First-principles data

compound  space group  case  theory  density of states within about 0.2 eV of the Fermi level [states/eV per atom]
PtBiSb  P213  (001) surface, 9.9 Å film  DFT-LDA  0.412
Ti4Ru  R-3m  (11-20) surface, 6.6 Å film  vdW-DF-cx  1.574